Calculated properties

Fe$_{2}$Co$_{3}$Ni$_{3}$ [No. 47] was studied in PBEsol, where its magnetic moment equals 1.50 μ_B/atom.